the entrance complex for the MoI$_{3}$ + SiCl$_{3}$I abstraction channel of the gas-phase MoI$_{4}$ + SiCl$_{3}$ reaction (2S + 1 = 4) was studied in ωB97X-D3(BJ), where its entropy minus the summed entropies of the isolated reactants, all at 1 bar and 298 K equals -183.4 J/(mol K), its length of the extra molybdenum-silicon bond connecting the two reaction partners equals 2.69 Å, its Mo–Si Mayer BO (additional inter-reactant bond) equals 0.48, its net charge of the first reactant fragment from Hirshfeld population analysis equals 0.11 e and its total spin population on the atoms of the first reactant equals 2.62.